Computed values

unmodified copper (100), ordered monolayer of the thiol C12H10S (R-SH → RS* + ½ H2, R = biphenyl-4-yl), grafting density 4.51 molecules/nm², 2 per simulation cell | r²SCAN+rVV10 on rev-vdW-DF2 geometries (remark: not checked against measurements) | work function of the unfunctionalized surface: 4.65 eV
unmodified cobalt (0001), ordered monolayer of the phosphonic acid C11H25O3P (R-PO(OH)2 → RPO3H* + ½ H2, R = undecyl), grafting density 3.17 molecules/nm², 1 per simulation cell | optB88-vdW on rev-vdW-DF2 geometries (remark: not checked against measurements; noisy by about 0.05 eV) | work function of the unfunctionalized surface: 5.24 eV
unmodified rhodium (111), ordered monolayer of the phosphonic acid C12H27O3P (R-PO(OH)2 → RPO3H* + ½ H2, R = dodecyl), grafting density 4.6 molecules/nm², 2 per simulation cell | optB88-vdW on rev-vdW-DF2 geometries (remark: not checked against measurements; noisy by about 0.05 eV) | work function of the unfunctionalized surface: 5.47 eV
unmodified tungsten (110), ordered monolayer of the alkyne C6H10 (R-C≡CH → RCC* + ½ H2, R = butyl), grafting density 4.04 molecules/nm², 2 per simulation cell | optB88-vdW on rev-vdW-DF2 geometries (remark: not checked against measurements; noisy by about 0.05 eV) | work function of the unfunctionalized surface: 5.07 eV
unmodified tantalum (110), ordered monolayer of the carboxylic acid C13H26O2 (R-COOH → RCOO* + ½ H2, R = dodecyl), grafting density 3.72 molecules/nm², 2 per simulation cell | BEEF-vdW on rev-vdW-DF2 geometries (remark: not checked against measurements) | work function of the unfunctionalized surface: 5.01 eV
clean TiN(100), ordered monolayer of the phosphonic acid C8H19O3P (R-PO(OH)2 → RPO3* + H2, R = octyl), grafting density 3.2 molecules/nm², 2 per simulation cell | optB88-vdW on rev-vdW-DF2 geometries (remark: not checked against measurements; noisy by about 0.05 eV) | work function of the unfunctionalized surface: 3.19 eV
bare Ag(111), ordered monolayer of the carboxylic acid C9H18O2 (R-COOH → RCOO* + ½ H2, R = octyl), 4.63 molecules per nm², 1 per cell | optB88-vdW on rev-vdW-DF2 geometries (remark: not checked against measurements; noisy by about 0.05 eV) | work function of the unfunctionalized surface: 4.80 eV
unmodified ruthenium (0001), ordered monolayer of the alkyne C6H10 (R-C≡CH → RCC* + ½ H2, R = butyl), grafting density 4.54 molecules/nm², 2 per simulation cell | optB88-vdW on rev-vdW-DF2 geometries (remark: not checked against measurements; noisy by about 0.05 eV) | work function of the unfunctionalized surface: 5.32 eV
unmodified iridium (111), ordered monolayer of the thiol C8H18S (R-SH → RS* + ½ H2, R = octyl), grafting density 3.93 molecules/nm², 1 per simulation cell | rev-vdW-DF2 (remark: not checked against measurements) | work function of the unfunctionalized surface: 5.78 eV
unmodified molybdenum (110), ordered monolayer of the thiol C6H5F9S (R-SH → RS* + ½ H2, R = 1H,1H,2H,2H-perfluorohexyl), grafting density 2.38 molecules/nm², 1 per simulation cell | optB88-vdW on rev-vdW-DF2 geometries (remark: not checked against measurements; noisy by about 0.05 eV) | work function of the unfunctionalized surface: 4.85 eV
unmodified gold (111), ordered monolayer of the thiol C6HF5S (R-SH → RS* + ½ H2, R = pentafluorophenyl), grafting density 2.75 molecules/nm², 1 per simulation cell | optB88-vdW on rev-vdW-DF2 geometries (remark: not checked against measurements; noisy by about 0.05 eV; without the herringbone reconstruction) | work function of the unfunctionalized surface: 5.49 eV
unmodified platinum (111), ordered monolayer of the thiol C8H18S (R-SH → RS* + ½ H2, R = octyl), grafting density 4.28 molecules/nm², 2 per simulation cell | optB88-vdW on rev-vdW-DF2 geometries (remark: not checked against measurements; noisy by about 0.05 eV) | work function of the unfunctionalized surface: 5.99 eV